First-principles data

At the CCSD(T) at the basis limit level, the insertion of SiClBr into the H3Si–SiH3 bond shows an insertion barrier of 70.10 kJ/mol, a reaction energy of -144.64 kJ/mol and a singlet-triplet gap of the attacker of 215.81 kJ/mol.
According to CCSD(T) at the basis limit, the insertion of Al(SH) into the H3Si–SiH3 bond has an insertion barrier of 110.43 kJ/mol, a reaction energy of -93.65 kJ/mol and a singlet-triplet gap of the attacker of 232.27 kJ/mol.
According to CCSD(T) at the basis limit, the insertion of BF into the H3Si–SiH3 bond has an insertion barrier of 117.33 kJ/mol, a reaction energy of -134.40 kJ/mol and a singlet-triplet gap of the attacker of 352.78 kJ/mol.
According to CCSD(T) at the basis limit, the insertion of InCl into H3Si-SiH3 has an insertion barrier of 206.97 kJ/mol, a reaction energy of 19.43 kJ/mol and a singlet-triplet gap of the attacker of 333.24 kJ/mol.
According to CCSD(T) at the basis limit, the insertion of B(OCH3) into H3Si-SnH3 has an insertion barrier of 61.42 kJ/mol and a reaction energy of -166.79 kJ/mol.
At the CCSD(T) at the basis limit level, the insertion of GeH(NH2) into the H3C–SiH3 bond shows an insertion barrier of 141.34 kJ/mol, a reaction energy of -69.81 kJ/mol and a singlet-triplet gap of the attacker of 192.41 kJ/mol.
At the CCSD(T) at the basis limit level, the insertion of SiCl2 into the H3Si–SnH3 bond shows an insertion barrier of 59.07 kJ/mol, a reaction energy of -141.69 kJ/mol and a singlet-triplet gap of the attacker of 229.32 kJ/mol.
According to CCSD(T) at the basis limit, the insertion of CHCl into the H3Si–SiH3 bond has an insertion barrier of 4.06 kJ/mol, a reaction energy of -383.92 kJ/mol and a singlet-triplet gap of the attacker of 30.59 kJ/mol.